Task: estimate the transition-state theory on rev-vdW-DF2//r²SCAN+rVV10 (no better than guessing on published processes) result for the initial uptake of bis(ethylcyclopentadienyl)ruthenium after the inhibitor trimethoxy(propyl)silane (100 Pa; a full layer wherever it stays) on bare Ru(0001) as against amorphous Ta₂O₅ with 4.7 × 10¹⁴ OH/cm² (P_prec = 10 Pa) (remark: this method missed its lab check on sticking probabilities; first steps on ideal surfaces, not a film's selectivity; one patch of a glass that a learned potential made; the slab has a lower form; this approach missed its lab check on selectivity; uptake on Ru(0001) is rough; uptake on Ta2O5 is rough).
Answer: log10 of the uptake rate ratio of Ru(0001) to Ta₂O₅ at 150 °C 0.9 and log10 of the uptake rate ratio of Ru(0001) to Ta₂O₅ at 250 °C 0.2